Calculated properties

Task: estimate the rev-vdW-DF2 result for the reaction Ir(C2H4)2(acac)* → Ir(CH3C(O)CC(CH3)O)(C2H4)2* + H* on Ir(111) precovered with 5.6 NH per nm² (1.61 nm² cell, acac: acetylacetonate) (remark: the layer has a lower arrangement that the search missed; the layer rearranges into a higher form than its reference, and a lower one may exist; the search may have missed a lower arrangement of the layer).
Answer: TS C···H distance (bond cleavage) 1.51 Å, modulus of the imaginary harmonic frequency of the transition structure on a rigid slab 751 1/cm, net atomic Bader charges summed over the adsorbate in the transition state -0.56 e and change in forward activation energy on including zero-point energy -0.23 eV

Q: What does rev-vdW-DF2 give for hfac* + O* → CF3C(O)CC(CF3)O* + OH* over the (100) facet of Rh (hfac: hexafluoroacetylacetonate) (remark: the barrier may be too low, as DFT didn't follow the whole path)?
A: The TS C···H distance (bond cleavage) is 1.58 Å, the H–O distance in the transition state, forming bond is 1.10 Å, the modulus of the imaginary harmonic frequency of the transition structure on a rigid slab is 474 1/cm, the net atomic Bader charges summed over the adsorbate in the transition state is -1.63 e and the change in forward activation energy on including zero-point energy is -0.13 eV.

Q: What does rev-vdW-DF2 give for the reaction Ru(Cp)* → Ru(cyclo[CCHCHCHCH])* + H* on Al/Ru-terminated RuAl(110)?
A: The TS C···H distance (bond cleavage) is 1.63 Å, the modulus of the imaginary harmonic frequency of the transition structure on a rigid slab is 786 1/cm, the net atomic Bader charges summed over the adsorbate in the transition state is -0.73 e and the change in forward activation energy on including zero-point energy is -0.18 eV.